Calculated properties

According to PBEsol, Mo2Lu2C3 (C2/m, no. 12) ((001)-plane biaxial strain: +0.75%) has a calculated E_gap of 0.0 eV. According to rVV10, CCl3F3Si (C2/m, no. 12) (pressurized to 3 GPa) has a calculated E_gap of 5.7 eV. According to HSE06, Ga6AsSb5 (Pmm2, no. 25) has a calculated E_gap of 0.7 eV. As measured, unstrained LaAlO3 (perovskite, R-3c) has a band gap of 5.6 eV. At the r2SCAN level, rhombohedral lanthanum aluminum oxide (R-3c, no. 167) (+1.2% shear deformation between [1-100] and [11-20]) shows a calculated E_gap of 4.2 eV. According to HSE06@PBE, TlBa2PCl2 (P-6m2, no. 187) has a calculated E_gap of 1.3 eV. When unstrained HgS (α (cinnabar, hexagonal), P3121) is measured, the band gap is 2.0 eV. At the rMS-RPBEl level, cinnabar (mercuric sulfide) (P3221, no. 154) ((11-20)-plane biaxial strain: +1.5%) shows a calculated E_gap of 2.0 eV. At the rev-vdW-DF2 level, Co2S (Cmcm) (at 8 GPa) shows a calculated E_gap of 0.0 eV. According to GW (G0W0@r²SCAN), Zn3MgSe3Te (Imm2, no. 44) has a calculated E_gap of 2.2 eV. According to PBEsol, Ni2FeCo3 (P3m1, no. 156) has a calculated E_gap of 0.0 eV. According to optB88-vdW, Bi4Te4SeS (P2/m) (-2.25% uniaxial strain along [010], other dimensions held) has a calculated E_gap of 0.4 eV. According to HSE06, Sn4Au2Ni (R-3m, no. 166) has a calculated E_gap of 0.0 eV. At the SOGGA11-X level, carbon disulphide (Pa-3, no. 205) shows a calculated E_gap of 6.1 eV. According to M06-SX, Mg2Sn2PbTe5 (I4mm, no. 107) (uniaxial strain ∥ [110]: +2%) has a calculated E_gap of 0.9 eV. At the PBEsol level, AlAg6Co (P4/mmm, no. 123) ((001)-plane biaxial strain: +2.25%) shows a calculated E_gap of 0.0 eV. According to LDA+U, ZrBi2Ag2O4Se2 (I4/mmm, no. 139) has a calculated E_gap of 0.5 eV. At the r2SCAN level, CrKF6 (R-3, no. 148) (parallel spins) shows a calculated E_gap of 0.5 eV. At the HSE06 level, SnP2 (Pa-3, no. 205) shows a calculated E_gap of 0.0 eV. According to HSEsol, Mg2CuPt2MnTi2 (P-4m2, no. 115) has a calculated E_gap of 0.0 eV. At the LC-ωPBE level, PrSeCl (P4/nmm, no. 129) shows a calculated E_gap of 6.1 eV. According to r2SCAN, Sn3InPd2Ca2 (Cm, no. 8) has a calculated E_gap of 0.0 eV. According to r2SCAN, GaAgSO (Pc, no. 7) (P1 ordering, 50% unlike pairs) has a calculated E_gap of 0.8 eV. At the HSE06 level, CaZrSeO6 (P312) (+0.8% biaxial strain in the (11-20) plane) shows a calculated E_gap of 3.9 eV. At the r²SCAN0 level, P2Se3 (P-3m1) (on the lattice of As2Se3) shows a calculated E_gap of 1.2 eV. At the HSE06 level, Cd6S5Se (P31m, no. 157) shows a calculated E_gap of 2.1 eV. At the HSE06 level, InCdAg3Au4 (P1, no. 1) shows a calculated E_gap of 0.0 eV. According to HSE06, CuYSi (P4/nmm, no. 129) has a calculated E_gap of 0.0 eV. At the PBEsol+DMFT level, NiSr2O3I (P4/nmm, no. 129) shows a calculated E_gap of 0.0 eV. At the HSE06 level, ZnRu2W (P4/mmm, no. 123) shows a calculated E_gap of 0.0 eV. At the MS2 level, Cu2PbAs2 (I-42d) shows a calculated E_gap of 0.0 eV. According to mBJ, SnCdAsSb (Cc, no. 9) (uniaxial strain ∥ [001]: -2%) (remark: doubtful: so small a gap may close between the k-points) has a calculated E_gap of 0.1 eV. At the r2SCAN level, NiCo2MoSi5 (Cm, no. 8) (uniaxial strain ∥ [001]: -0.5%) (remark: doubtful: the gap is so narrow that the bands may be crossed or inverted) shows a calculated E_gap of 0.0 eV. According to GLLB-SC, CdPbSe2 (P3m1, no. 156) (pressurized to 6 GPa) has a calculated E_gap of 1.5 eV.